First-principles data

Compound & Space group & Functional & Maximum on-site magnetic moment [μB] & J_s [T] & Energy by which FM order is favored over the best competing order [meV per magnetic atom] & lab value \\
\hline
pyrochroite Mn(OH)2 & P-3m1 & r²SCAN+rVV10 & 4.25 & 0.00 & -8.5 & ordered moment 4.9 μB (trigonal, for Mn, 4.2 K) \\